V$_2$PdO$_6$(011) surface in P$\bar{1}$ by r2SCAN meta-GGA → surface energy 0.71 J/m2
La2PdCu3 in Fmmm, (113) surface by r2SCAN meta-GGA → surface energy 1.12 J/m2
CoZrBC(111) surface in P4/nmm by r2SCAN meta-GGA → surface energy 2.10 J/m2
Tb4SnSe3 in I4/mmm, (001) surface by r2SCAN+rVV10 → surface energy 0.80 J/m2
Sc3AuN in Imma, (121) surface by r2SCAN meta-GGA → surface energy 1.71 J/m2
La3Cu4Si4 in Immm, (017) surface by r2SCAN meta-GGA → surface energy 1.19 J/m2
GaZr$_4$N$_2$(0001) surface in P6$_3$/mmc by r2SCAN meta-GGA → surface energy 2.03 J/m2
TaLi$_7$O$_6$(010) surface in P1 by r2SCAN meta-GGA → surface energy 0.96 J/m2
InBi$_3$Te$_6$(20$\bar{1}$) surface in Cm by r2SCAN+rVV10 → surface energy 0.40 J/m2
LuTlS$_2$(0001) surface in R$\bar{3}$m by r2SCAN meta-GGA → surface energy 0.18 J/m2
TaBaS$_3$(11$\bar{2}$0) surface in P6$_3$/mmc by DFT (PBEsol) → surface energy 0.32 J/m2
Ca$_8$Mg$_8$As$_7$O$_{32}$PF$_8$(100) surface in C2 by r2SCAN meta-GGA → surface energy 1.08 J/m2
Ti$_2$NdLiO$_6$(010) surface in Pmc2$_1$ by r2SCAN meta-GGA → surface energy 1.18 J/m2
Ga$_4$Pt$_4$Rb(100) surface in I4/m by r2SCAN meta-GGA (remark: perhaps lowered by a distortion) → surface energy 0.56 J/m2
γ-ZrH(112) surface by r2SCAN meta-GGA → surface energy 1.83 J/m2
Cu2ZnSiTe4 in I-4, (100) surface by r2SCAN meta-GGA → surface energy 0.56 J/m2
YRh2 in P63/mmc, (11-20) surface by r2SCAN+rVV10 → surface energy 2.20 J/m2
Ta$_2$NiBa$_3$O$_9$(11$\bar{2}$0) surface in P$\bar{3}$m1 by r2SCAN meta-GGA → surface energy 1.23 J/m2
LiInC$_2$N$_4$(010) surface in Pbcn by r2SCAN meta-GGA → surface energy 0.58 J/m2
Ni$_2$C$_6$P$_2$O$_9$(100) surface in P$\bar{4}$3m, no spin by r2SCAN+rVV10 → surface energy 0.07 J/m2
CoHf$_2$As(100) surface in P2$_1$/m by r2SCAN meta-GGA → surface energy 1.62 J/m2
Zr$_3$Hf$_6$N(041) surface in Cmc2$_1$ by r2SCAN meta-GGA → surface energy 2.05 J/m2
Bi$_3$La$_4$Te(01$\bar{1}$5) surface in R$\bar{3}$m by r2SCAN+rVV10 → surface energy 0.80 J/m2
Ca2Pd3Cu in R-3m, (0001) surface by r2SCAN+rVV10 → surface energy 1.39 J/m2
Au$_7$Rb$_3$(201) surface in Cmmm by r2SCAN meta-GGA → surface energy 0.44 J/m2
Zn$_4$Mg$_6$La(30$\bar{3}$1) surface in P$\bar{6}$m2 by r2SCAN meta-GGA → surface energy 1.01 J/m2
CaB$_4$(001) surface in P4/mbm by r2SCAN+rVV10 → surface energy 2.50 J/m2
δ-InNi(221) surface in Pm$\bar{3}$m, no spin by r2SCAN meta-GGA → surface energy 1.19 J/m2
WKN$_2$(213) surface in I$\bar{4}$2d by r2SCAN+rVV10 → surface energy 0.65 J/m2
SnCoMn$_2$(103) surface in Imm2 by r2SCAN meta-GGA → surface energy 1.12 J/m2
Zr2Co17 in R-3m, (11-23) surface by r2SCAN meta-GGA → surface energy 2.43 J/m2
Cr$_2$MoC(130) surface in Cmcm, no spin by r2SCAN meta-GGA → surface energy 2.99 J/m2